Computed values

chalcopyrite BeSnP2, temperature: 300, grain: 20 by r2SCAN meta-GGA -> κL along c at 300 K (r2SCAN-BTE) 33.10 W/m-K
HfSnO4 (space group P2/c), temperature: 300 by r2SCAN meta-GGA -> κL along c at 300 K (r2SCAN-BTE) 18.43 W/m-K
Al1 Be3 Cu1 Te5 (space group P1), temperature: 300 by r2SCAN+rVV10 -> κL along c at 300 K (r2SCAN-BTE) 17.55 W/m-K
pyrite-type magnesium ditelluride, temperature: 300 by r2SCAN+rVV10 -> κL along c at 300 K (r2SCAN-BTE) 4.40 W/m-K
Be5 Sb2 Si1 Te4 (space group P-4m2), temperature: 300 by r2SCAN+rVV10 -> κL along c at 300 K (r2SCAN-BTE) 36.23 W/m-K, ΔκL/κL from natural to isotopically pure composition (r2SCAN+vdW, 300 K) 47.6 %
ordered Ge0.2Si0.8C (space group I-4), temperature: 300 by r2SCAN meta-GGA -> κL along c at 300 K (r2SCAN-BTE) 155.55 W/m-K, lattice thermal conductivity enhancement on isotopic purification at 300 K (r2SCAN) 20.4 %
MgCd2As2 (space group I41/acd), temperature: 300 by r2SCAN meta-GGA -> κL along c at 300 K (r2SCAN-BTE) 0.65 W/m-K
WO2 (tungsten dioxide) (space group P6_3/mmc), temperature: 300 by r2SCAN+rVV10 -> κL along c at 300 K (r2SCAN-BTE) 2.68 W/m-K, ΔκL/κL from natural to isotopically pure composition (r2SCAN+vdW, 300 K) 7.3 %
IrPTe (space group P213), temperature: 300 by r2SCAN meta-GGA -> κL along c at 300 K (r2SCAN-BTE) 36.32 W/m-K
AgCu2PSe4 (space group I-42m), temperature: 300 by r2SCAN meta-GGA -> κL along c at 300 K (r2SCAN-BTE) 0.50 W/m-K
Ag3 Au1 Ga4 Te8 (space group P1), temperature: 300 by r2SCAN+rVV10 -> κL along c at 300 K (r2SCAN-BTE) 0.47 W/m-K
Al1 Mg1 O4 Rh1 (space group Imma), temperature: 300, grain: 20 by r2SCAN meta-GGA -> κL along c at 300 K (r2SCAN-BTE) 44.07 W/m-K